Computed values

Formula & Space group & Method & Result \\
\hline
rhombohedral Cd4N2BrI & R-3m & optB88-vdW & formation energy 0.00 eV per atom \\
cubic MgScCuZn & F-43m & optPBE-vdW & bulk modulus 73 GPa \\
rhombohedral Cu2SnBr6 & R-3 & DD-RSH-CAM & computed band gap 2.66 eV \\
tetragonal Pt2InSn & P4/mmm & LAK & computed band gap 0.00 eV \\